First-principles data

Ga2 N1 Sc6 (111) (#225), film 5.0 angstroms in thickness
functional: r²SCAN
electronic DOS in a window of about ±0.2 eV centered on the Fermi energy: 1.237 states/eV per atom

Nb2Ni3Si Laves phase (10-10), film 8.3 angstroms in thickness
functional: LDA
electronic DOS in a window of about ±0.2 eV centered on the Fermi energy: 1.306 states/eV per atom

CaCo2Si2 (I4/mmm), (100) surface, 7.7 Å film
functional: r²SCAN
electronic DOS in a window of about ±0.2 eV centered on the Fermi energy: 0.584 states/eV per atom

TaFe2Pt (I-4m2)
functional: r²SCAN
electronic DOS in a window of about ±0.2 eV centered on the Fermi energy: 0.606 states/eV per atom
avg. Fermi velocity vF: 3.624 10⁵ m/s
degree of spin polarisation around EF: -50.80 %
max. atomic spin moment ms: 2.464 μB